Calculated properties

gaseous PdF(hfac) (name: fluoro(hexafluoroacetylacetonato)palladium) was studied in binary-encounter-Bethe (BEB) theory on G0W0 levels//ωB97X-D3(BJ) (remark: not checked against measurements), where its total ionization cross section at an incident electron energy of 12 eV equals 0.259 Å², its total ionization cross section at an incident electron energy of 15 eV equals 1.41 Å², its total ionization cross section at an incident electron energy of 20 eV equals 4.85 Å², its total ionization cross section at an incident electron energy of 30 eV equals 12.0 Å², its total ionization cross section at an incident electron energy of 50 eV equals 19.8 Å² and its total ionization cross section at an incident electron energy of 70 eV equals 23.0 Å².
Within r²SCAN+rVV10, layered hexagonal Zn$_{0.67}$Mg$_{0.33}$O, held flat, with Al substituted on 4.17% of cation sites and 2.08% of cation sites left vacant for charge compensation (0 GPa, Zn$_{29}$Mg$_{16}$Al$_{2}$O$_{48}$ quasirandom supercell, single configuration) (remark: not checked against measurements) is found to have a total energy relative to the wurtzite structure of 26.1 meV per formula unit.
Within r²SCAN ΔSCF on r²SCAN+rVV10 geometries, a surface Hf atom (bonded to 6 O, and to O of the adsorbate; 1.4 Å below the adsorbate-free surface's top heavy atom; one of 2 alike) beside reacted EtCOOH (split into C3H5O2 (on Hf) and H (on O)) on HfO$_{2}$($\bar{1}$11) (monoclinic, clean surface) (adsorbed at a surface density of 0.76 × 10¹⁴ per cm²) (remark: its lab check passed, but had no case like this; other products may be lower; less sure for a transition metal in a compound) is found to have a Hf 4f7/2 binding energy shift relative to the substrate peak of -0.01 eV, an initial-state part of BE(Hf 4f7/2) − BE(substrate Hf 4f7/2) of -0.10 eV and a final-state (screening) contribution to the Hf 4f7/2 binding energy shift from the substrate line of 0.09 eV.
Within r²SCAN+rVV10 on rev-vdW-DF2 geometries, an ordered monolayer of the phosphonic acid C6H6F9O3P (R-PO(OH)2 → RPO3H* + ½ H2, R = 1H,1H,2H,2H-perfluorohexyl) on adsorbate-free Au(111) surface (remark: not checked against measurements; without the herringbone reconstruction; a small difference, which magnifies errors) is found to have a ΔE per added molecule (2.29 → 2.75 molecules/nm², ΔE < 0 favorable) of -0.9 eV and a ΔE per added molecule (2.75 → 3.43 molecules/nm², ΔE < 0 favorable) of -1.2 eV.